* CoTi4Zr(110) surface (P4/mmm), 6.3 Å thick: GGA-PBEsol (remark: doubtful) largest spin moment on one atom 0.347 μB
* β-tungsten silicide, Si-site Ti (Ti(Si)), on 1 of 18 sublattice sites: GGA-PBEsol substitution energy 0.39 eV
* RhNb4Ti4(100) surface (I4/mmm), 9.6 Å thick: r2SCAN+D3(BJ) surface energy 2.52 J/m2
* Zr6CO (R32), neutral Zr vacancy defect (Vac(Zr)) (next to 2 O), cell size N_atoms = 32: r²SCAN mean outward shift of the defect site's first shell of neighbours 0.175 Å, largest shift of a host atom 0.211 Å